Simulation summary

* GeF₂ in Pnma, -1.5% biaxial strain parallel to (001): DFT (LDA) (remark: doubtful) hole mass (harmonic mean over directions) 3.402 m_e
* Sr4AlSbO8 in C2/m: DFT (r2SCAN) (remark: doubtful) hole mass (harmonic mean over directions) 3.122 m_e
* clausthalite (PbSe): DFT (r2SCAN) hole mass (harmonic mean over directions) 0.129 m_e; vs experiment: hole mass 0.34 m_e (halite)
* Ca4HfN4 in P-1: DFT (r2SCAN) hole mass (harmonic mean over directions) 2.077 m_e
* Ca₂AsCl in P3m1: WC (remark: doubtful) hole mass (harmonic mean over directions) 0.997 m_e
* CdSnO₂ in P4mm, under 1.5 GPa: DFT (LDA) (remark: doubtful: the gap is so narrow that the bands may be inverted) hole mass (harmonic mean over directions) 0.602 m_e
* Sc₂GaAlN₄ in R3m: mBJ hole mass (harmonic mean over directions) 0.840 m_e
* PbSnO₂ in Cmc2₁, under 3 GPa: DFT (LDA) hole mass (harmonic mean over directions) 1.583 m_e